Calculated properties

crystal; space group; system; method; remark; result
AlB2N3; Cmc2_1, orthorhombic; -; DFT-PBEsol; -; "ρ_calc 3.492 g cm⁻³; average nearest-neighbor distance 1.629 Å; cell parameter a 8.276 Å; b 4.751 Å; lattice constant c 4.383 Å; average distance from the B site to its 4 nearest neighbors 1.587 Å"
ordered PbS0.4Se0.2Te0.4; I4mm, tetragonal; under an applied pressure of 2 GPa; DFT-r2SCAN; -; calculated E_gap 0.55 eV
Mg2InAl2; P2/m, monoclinic; -; PET-MAD-S 1.6 (machine-learned potential); without LO-TO splitting; highest phonon wavenumber at q = 0 (without LO–TO splitting) 327 cm-1
dibarium pyrophosphate (Ba2P2O7); C2/m, monoclinic; -; DFT-PBEsol; -; electron effective mass 0.50 m₀